formula; space group; case; functional; remark; result
amorphous phase of In-Ga-Zn-O with 1:1:4 cation stoichiometry; -; "O atom (bonded to 1 In and 3 Zn; 3.81 Å from the defect) at an O vacancy holding one H (charge +1; as H on metal; the missing O was bonded to 1 In, 1 Ga and 1 Zn; nearest metals In at 1.8 Å, Zn at 2.5 Å, Ga at 2.6 Å, In at 3.2 Å and Zn at 3.4 Å)"; HSE06 on r²SCAN geometries; "such values missed their lab check; a learned potential made the glass; the sign means little, as η is near 1"; quadrupole coupling C_Q of ¹⁷O -2.61 MHz
Co4 cluster on Ti(0001); -; minimum-energy configuration found, non-reacted with the surface; RPBE; "the same calculation in r2SCAN+rVV10 missed its lab check; the slab's magnetism may be an artefact; its magnetic state differs between methods"; "binding energy per atom against isolated adatoms (positive if bound) 0.07 eV; energy to detach one atom as an isolated adatom 0.14 eV; energy per atom relative to the bulk metal -0.04 eV; binding energy per atom against free atoms (positive if bound) 4.40 eV; energy to split into adsorbed clusters of 2 and 2 atoms 0.24 eV"
α-aluminum(III) oxide; R-3c, #167; yttrium-for-aluminum substitution, charge +1, spin 1/2, about C1 symmetry, nucleus: Y with 8 O at 2.06 to 3.07 Å, part of the defect, 4.19 Å from the atom with the most spin; DD-PBE0 on HSE06 geometries; the isotropic part lacks core polarization; "isotropic ⁸⁹Y hyperfine coupling a -8.48 MHz; axial ⁸⁹Y hyperfine coupling b (A∥ = a + 2b) -2.60 MHz"
surface step SiH2OC(CH3)(CHC(CH3)(O))* → SiHOC(CH3)(CHC(CH3)(O))* + H* on the Rh(211) surface; -; -; RPBE//rev-vdW-DF2; "not checked against measurements; a bond is so stretched that an adsorbate may be little more than its pieces"; reaction energy (each species adsorbed separately) -0.47 eV
first-order saddle point along the gas-phase abstraction path from RuCl4 + SiH3 to RuCl3 + SiH3Cl; -; quartet path; ωB97X-D3(BJ); -; "magnitude of the imaginary frequency 92 cm-1; Ru-Si distance (additional bond between the two reactants) 2.50 Å; Ru-Si Mayer bond order (additional bond between the two reactants) 0.64; total Hirshfeld charge on the first reactant's atoms -0.11 e; net spin population on the first reactant's atoms 3.03"
gas-phase reaction GeH3(NMe2) → GeH3 + NMe2; -; -; ωB97M-V//PBE0-D3(BJ); not checked against measurements; "bond dissociation enthalpy at 298 K 292.6 kJ/mol; Gibbs energy of reaction at 298 K and 1 bar 241 kJ/mol; Gibbs energy of reaction at 500 K and 1 bar 206 kJ/mol; Gibbs energy of reaction at 700 K and 1 bar 173 kJ/mol"
amorphous oxide of In and Zn in the atomic ratio 1:3; -; "Zn atom (bonded to 4 O; 3.03 Å from the defect) at an O vacancy holding two H (charge +2; as one H on metal and a hydroxyl; the missing O was bonded to 1 In and 3 Zn; nearest metals Zn at 1.9 Å, Zn at 1.9 Å, In at 2.4 Å, Zn at 2.5 Å and Zn at 3.0 Å)"; HSE06 on r²SCAN geometries; "such values missed their lab check; a learned potential made the glass"; quadrupole coupling C_Q of ⁶⁷Zn 8.5 MHz
Ti(NH2)(HI)I2/TiN(100) with mixed N/Ti termination; -; -; optB88-vdW//rev-vdW-DF2; "the same calculation in rev-vdW-DF2 missed its lab check; a bond is so stretched that an adsorbate may be little more than its pieces; some starts fell apart, so it may be short-lived"; formation energy (against Ti(s), HI(g), NH3(g) and H2(g)) -6.15 eV
gaseous N,N'-diisopropylacetamidine (HiPr-amd); -; "C atom (bonded to 3 H and C; C-C 1.53 Å; one of 2 alike), isolated molecular species"; PBEsol ΔSCF on r²SCAN+rVV10 geometries; -; "core-level C 1s binding energy (from the vacuum level, calibrated to one measured line) 290.12 eV; core-level C 1s binding-energy shift (relative to C bonded to 4 H in gaseous CH4) -0.72 eV"
bare W(110); -; "reaction [CH3S]* + Hf(NMe2)4 → NMe2* + [CH3S]Hf(NMe2)3 (Hf(NMe2)4 = tetrakis(dimethylamido)hafnium) at a full inhibitor layer of methanethiol (bound by MeSH → CH3S* + ½ H2; 8.1 per nm²), less one molecule per cell,, 1.48 nm² cell"; rev-vdW-DF2//r²SCAN+rVV10; "not checked against measurements; an inhibitor lifts off the surface, over an unknown barrier; from a constrained structure, not a true saddle; the reference layer relaxed to a lower form"; "transition-state energy (relative to the separated reactants) 2.80 eV; activation barrier (from the adsorbed state) 3.47 eV"
bare Si0.5Ge0.5(100), with buckled dimers (p(2×2)); -; "C atom (in CH3; bonded to 3 H, and to Si of the surface) of reacted AlMe3 (split into C2H6Al (on Ge and Si) and CH3 (on Si)), coverage 0.82 per nm²"; r²SCAN on r²SCAN+rVV10 geometries; "one random arrangement of the alloy; other products may be lower"; "Bader charge of C (ground state) -0.69 e; Bader charge of C (with the core hole, counting its charge) -1.39 e; adsorbate's gain of Bader electrons with the core hole (which overstates the charge transfer) 0.25"
F/NH-terminated amorphous Si3N4 (4.3 F nm⁻², 4.3 NH nm⁻²); -; reaction aniline → NHPh* + H* (by N-H scission, opening one of the surface's Si-N bonds), 10 Pa gas pressure, 1.16 nm² cell; transition-state theory on HSE06-D3(BJ)//r²SCAN+rVV10; "r2SCAN+rVV10 missed its lab check on sticking probabilities; its edge-sharing tetrahedra may be unusually reactive; one patch of a glass that a learned potential made; the slab has a lower form"; "Arrhenius activation energy of the reaction from the adsorbed state (250 °C) 1.15 eV; log10 of the rate constant of the reaction from the adsorbed state in s⁻¹ (250 °C) 1.8; log10 of the reverse rate constant in s⁻¹ (250 °C) -1.6; log10 of the forward rate per site in s⁻¹, ignoring the reverse reaction (250 °C) -3.7"
zinc-blende gallium monophosphide; F-43m, #216; sodium interstitial; r2SCAN meta-GGA; -; Bader charge of the Na atom (defect charge +1) 0.79 e
the reaction C2H5* → C2H4* + H* on Si-terminated TaSi2(10-12); -; -; optB88-vdW//rev-vdW-DF2; not checked against measurements; reaction energy (each species adsorbed separately) 0.36 eV
aqueous [MoO2F(OH)3]³⁻; -; octahedral, doublet; ωB97M-V/SMD//B3LYP-D4 with 12 explicit outer waters; -; total intrinsic atomic orbital charge on the outer waters -0.98 e
the reaction AlH(CH3)2Br* → AlH(CH3)2* + Br* on Al-terminated γ-TiAl(110); -; -; harmonic transition-state theory on rev-vdW-DF2; "this method missed its lab check on barriers; a bond is so stretched that an adsorbate may be little more than its pieces; the barrier may be far too high, as the path may not begin at the reactant's lowest pose; an earlier saddle may be higher"; "log10 of the forward rate constant in s⁻¹ (200 °C) 7.7; log10 of the forward rate constant in s⁻¹ (300 °C) 8.7; log10 of the forward rate constant in s⁻¹ (400 °C) 9.3"
dipolar dissociation (DD) channel e⁻ + CF2CFCF2 → F⁻ + [CF2CFCF]⁺ + e⁻ (gas phase); -; parent molecule: pentafluoroallyl radical; B2GP-PLYP-D3(BJ)//ωB97X-D3(BJ); not checked against measurements; thermochemical threshold energy at 0 K 9.91 eV
amorphous oxide of Ga and Zn in the atomic ratio 1:5; -; O atom (bonded to 4 Zn at 1.92 to 2.11 Å), non-defective cell, melt-quench realization 1; r2SCAN meta-GGA; "such values missed their lab check; a learned potential made the glass"; "quadrupole coupling C_Q of ¹⁷O 2.99 MHz; field-gradient asymmetry η 0.51"
α-quartz SiO2(0001) with a surface concentration of geminal silanols of 9.7 × 10¹⁴ cm⁻²; -; ordered monolayer of the aminosilane C6H17NSi (O-H* + R-SiMe2(NMe2) → O-SiMe2R* + HNMe2, R = ethyl), grafting density 2.44 molecules/nm², 2 per simulation cell; BEEF-vdW on rev-vdW-DF2 geometries; "this kind of calculation missed its lab check; such changes were mostly too negative"; change in work function on coating (the step in the vacuum level, with no band bending) -1.00 eV
near-interface Al_Ga with added F in a-SiO2/a-InGaZnO4 (model 2); -; within non-crystalline InGaZnO4, 6.4 Å from interface no. 1; HSE06 hybrid DFT; "one site in one model; the passivant doesn't stay bonded at the defect; this method missed its lab check"; isotropic O-17 hyperfine coupling of the atom with the most spin (charge state 0) -44.0 MHz
(La, Al) co-substituted perovskite SrTiO3 (2 La on Sr sites and 2 Al on Ti sites per 8 formula units); -; one quasi-random cell, stress-free, space group Amm2, pseudocubic axes a ≤ b ≤ c; PBEsol on r²SCAN+rVV10 geometries; not checked against measurements; "mean Born effective charge of Ti along a 6.99 e; mean Born effective charge of Ti along b 6.52 e; mean Born effective charge of Ti along c 6.52 e; mean Born effective charge of Al along a 3.01 e; mean Born effective charge of Al along b 3.89 e; mean Born effective charge of Al along c 3.89 e"
an O vacancy with added 2 H near the interface of amorphous Al2O3 on amorphous InGaZnO4; -; 0.7 Å into the amorphous InGaZnO4 from interface 2; r2SCAN meta-GGA; "one site in one model; shallow levels aren't counted; the passivant doesn't stay bonded at the defect; its depth differs with its charge"; stable charge across the gap of amorphous InGaZnO4 4 e
Y_Te defect in a free-standing 2H-MoTe2 monolayer; -; -; dielectric-dependent range-separated hybrid r²SCAN; -; "most stable charge with Fermi level in mid gap 0.00 e; highest stable charge 1 e; lowest stable charge -1 e"
Be-Hf co-doped wurtzite AlN with 25% Be and 25% Hf on the cation sites; -; σ = 0, single SQS configuration, Al24Be12Hf12N48; r²SCAN+rVV10; -; longitudinal sound speed along c at open circuit 7.14 km/s
decomposition of surface-bound BCl2 to surface-bound BCl and chlorine adatom on Mo(111); -; -; RPBE//rev-vdW-DF2; -; activation barrier from the adsorbed reactant 0.13 eV
InGaZnO4 in the amorphous state; -; "H atom (neighbours In at 1.92 Å (which has 5 O), In at 2.25 Å (5 O); nearest O at 2.75 and 2.80 Å) at an O vacancy holding one H (charge -1; as H on metal; the missing O was bonded to 3 In and 1 Ga; nearest metals In at 2.1 Å, In at 2.3 Å, Ga at 2.4 Å, In at 2.6 Å and Ga at 3.7 Å)"; LAK on r²SCAN geometries; "such values missed their lab check, which had only other elements; a learned potential made the glass; metals trap two of the electrons, and in HSE06 such forms are almost never as stable as charge +1"; "quadrupole coupling C_Q of ²H 0.030 MHz; field-gradient asymmetry η 0.58"
GaAs; F-43m; interstitial H at the As core of the 90° Shockley partial, Burgers vector 1/6⟨112⟩, line along ⟨110⟩, glide plane (111), core structure: glide set, with the double-period reconstruction, one defect per 16.0 Å of line; r2SCAN meta-GGA; -; "distance from H to its nearest atom (at the core, charge -1) 1.52 Å; Löwdin charge of H (at the core, charge -1) -0.01 e; distance of its best site from the core's centre (charge -1) 1.8 Å; excess Voronoi volume of its best site in the clean core (charge -1) 2.4 %"
gaseous InFBr; -; name: bromofluoroindium; binary-encounter-Bethe (BEB) theory on Hartree-Fock orbitals with an ωB97M-V threshold; not checked against measurements; "electron-impact ionization rate coefficient (Maxwellian electrons, kT = 2 eV) 2.4e-16 m³/s; electron-impact ionization rate coefficient (Maxwellian electrons, kT = 3 eV) 1.9e-15 m³/s; electron-impact ionization rate coefficient (Maxwellian electrons, kT = 5 eV) 1.2e-14 m³/s; electron-impact ionization rate coefficient (Maxwellian electrons, kT = 10 eV) 6e-14 m³/s"
gaseous Ti(OEt)4; -; name: tetraethoxotitanium; ωB97M-V//ωB97X-D3(BJ); -; "O 2p share of the orbital emptied by vertical ionization 76 %; H 1s share of the orbital emptied by vertical ionization 11 %; C 2p share of the orbital emptied by vertical ionization 10 %; root-mean-square radius of the orbital emptied by vertical ionization 2.3 Å"
amorphous oxide of In and Ga in the atomic ratio 1:2; -; "In atom (neighbours O at 2.07, 2.08, 2.12, 2.14 and 2.39 Å; nearest metal Ga at 3.14 Å; 5.3 Å from the defect) at an O vacancy (charge +1; the missing O was bonded to 1 In and 2 Ga; nearest metals Ga at 1.7 Å, In at 1.9 Å, Ga at 2.3 Å, In at 2.7 Å and Ga at 3.5 Å)"; HSE06 on r²SCAN geometries; "not checked against measurements; a learned potential made the glass; this method's Ga and In couplings were 30 to 70% too small in two measured radicals; the isotropic part lacks core polarization; this form is never the stable one in HSE06"; "isotropic ¹¹⁵In hyperfine coupling 65.4 MHz; principal ¹¹⁵In hyperfine value (smallest in size) 64.0 MHz; principal ¹¹⁵In hyperfine value (middle in size) 64.3 MHz; principal ¹¹⁵In hyperfine value (largest in size) 67.9 MHz"
free-standing (010) slab of polar orthorhombic (Pca21) ZrO2 with 6 cation layers; -; top and bottom surfaces each with 4 adsorbed H2O per 27 Å² cell, polar direction c; r²SCAN+rVV10; "not checked against measurements; some molecules are loosely bound and turn easily; sensitive to the arrangement of H"; mean Bader charge of H2O bound to no cations (at the face with the higher vacuum level) 0.00 e
Gd in place of Hf at the 180° domain wall on (110) in polar orthorhombic (Pca21) Hf0.5Zr0.5O2; -; with the tetragonal pattern reversed and the polar layers in register, cations ordered in planes that alternate along c, charge -1, defect at (0.5, 0.5, 0) of the non-polar parent's cell, one defect per 74 Å² of wall, wall moving with oxygen crossing the cation plane; PBEsol on r²SCAN+rVV10 geometries; "not checked against measurements; depends on the cell's width"; barrier for the same area of wall without the defect 0.256 eV